Task: estimate the OFR2 result for a neutral zirconium-on-aluminum antisite defect in trigonal intermetallic Zr3PdCu2Al3 (space group P31m) (simulation box of 27 atoms).
Answer: DOS within ~0.4 eV of EF 0.611 states/eV per atom

Task: estimate the r²SCAN+SOC result for a zirconium-on-tantalum substitution in tetragonal intermetallic TaMo3 (space group P4/nmm) (site fraction 1/8).
Answer: DOS within ~0.4 eV of EF 0.441 states/eV per atom

Task: estimate the HSE06 result for a neutral C interstitial in Mg3IrZn8 (space group Cm) (36-atom cell).
Answer: DOS within ~0.4 eV of EF 0.203 states/eV per atom

Q: What does HSE12s give for a neutral Y-on-Pt antisite (site 4 of 4) in Y2Pt9Ag (space group P4/mmm) (24-atom cell)?
A: The DOS within ~0.4 eV of EF is 0.471 states/eV per atom.

Q: What does HSE06 give for Ir substituting for Rh in CaRhN (space group P42/mmc) (1 in 8)?
A: The DOS within ~0.4 eV of EF is 0.232 states/eV per atom.

Task: estimate the PBEsol result for a platinum-on-nickel substitution in cubic intermetallic ZrFeNi4 (space group F-43m) (site fraction 1/16).
Answer: DOS within ~0.4 eV of EF 1.104 states/eV per atom, spin polarization around the Fermi energy -56.64 %, net μ_spin per cell 14.9 μ_B and max. atomic spin moment ms 2.858 μ_B

Task: estimate the vdW-DF-cx result for Zn substituting for Ga in Y2Ir3Ga (space group R-3m) (1 in 4).
Answer: DOS within ~0.4 eV of EF 0.655 states/eV per atom

Q: What does PBEsol give for a neutral yttrium-on-scandium antisite defect in tetragonal intermetallic Mg14YSc (space group P4/mmm) (simulation box of 64 atoms)?
A: The DOS within ~0.4 eV of EF is 0.507 states/eV per atom.